Simulation summary

[PBEsol] Bi2O2Se (I4/mmm, tetragonal), V(Bi)[0], 25-atom supercell (remark: doubtful: the moment doesn't fit the electron count, so bands are partly filled on this k-mesh): total magnetic moment per cell = 1.444 μB, largest local spin magnetic moment μ_spin = 0.214 μB
[PBE] WMo3SSe7 (P3m1, trigonal), W(Se)[0] (site 5 of 7), 36-atom supercell (remark: doubtful: the moment doesn't fit the electron count, so bands are partly filled on this k-mesh): total magnetic moment per cell = 1.25 μB, largest local spin magnetic moment μ_spin = 0.964 μB
[TPSS] InSbNi2O6 (R3), neutral Sb-on-Ni antisite (site 2 of 2), 40-atom cell (remark: not the ground state; doubtful: the moment doesn't fit the electron count, so bands are partly filled on this k-mesh): total magnetic moment per cell = 13.36 μB, largest local spin magnetic moment μ_spin = 1.578 μB
[PBE] beta-AlH3, V(Al)[0], 64-atom supercell (remark: doubtful): total magnetic moment per cell = 1 μB
[LDA] rutile SnO2 (P42/mnm, tetragonal), V(Sn)[0], 24-atom simulation cell, +2% equibiaxial strain parallel to (001): total magnetic moment per cell = 3.969 μB, largest local spin magnetic moment μ_spin = 0.604 μB
[PBEsol] phenacite-type Ge3N4, V(Ge)[0], 28-atom supercell: total magnetic moment per cell = 4 μB
[PBEsol] GeSi2O6 (C2), neutral Ge vacancy, 36-atom cell: total magnetic moment per cell = 4 μB
[PBEsol] Zn2PI (R3m), Si substituting for P, 1 in 7 (remark: doubtful: the moment doesn't fit the electron count, so bands are partly filled on this k-mesh): total magnetic moment per cell = 0.543 μB, largest local spin magnetic moment μ_spin = 0.053 μB
[PBE] Al2Ga2AsPSb2 (Pm), neutral Al vacancy (next to 1 As and 3 Sb), 32-atom cell (remark: doubtful): total magnetic moment per cell = 0.246 μB, largest local spin magnetic moment μ_spin = 0.024 μB
[mBJ] Ba2PCl (R-3m, rhombohedral), S(Cl), substitution level 1/7: total magnetic moment per cell = 1 μB, largest local spin magnetic moment μ_spin = 0.075 μB
[r2SCAN] GaAl6As5Sb2 (Cm, monoclinic), V(Al)[0] (site 6 of 6), 42-atom supercell (remark: doubtful: the moment doesn't fit the electron count, so bands are partly filled on this k-mesh): total magnetic moment per cell = 1.713 μB, largest local spin magnetic moment μ_spin = 0.251 μB
[vdW-DF-C09] hafnium titanium oxide (HfTi3O8) (P-4m2, tetragonal), Nb(Ti) (site 2 of 2), x_Nb = 16.7% (remark: doubtful): total magnetic moment per cell = 0.001 μB, largest local spin magnetic moment μ_spin = 0.001 μB
[PBEsol] CdMgSSe (Pmm2, orthorhombic), P(S), substitution level 1/8: total magnetic moment per cell = 1 μB, largest local spin magnetic moment μ_spin = 0.317 μB
[AM05] HgZn2S2Se (P3m1, trigonal), P(Se) (next to 4 Hg), substitution level 1/6 (remark: doubtful: the moment doesn't fit the electron count, so bands are partly filled on this k-mesh): total magnetic moment per cell = 0.550 μB, largest local spin magnetic moment μ_spin = 0.108 μB
[PBEsol] Y2PF3 (Cmmm, orthorhombic), Si(P), substitution level 1/4: total magnetic moment per cell = 1 μB, largest local spin magnetic moment μ_spin = 0.203 μB
[PBEsol] potassium tantalum niobium oxide (K2TaNbO6) (Pm, monoclinic), P(O) (site 5 of 6), x_P = 8.33% (remark: doubtful): total magnetic moment per cell = 0.124 μB, largest local spin magnetic moment μ_spin = 0.049 μB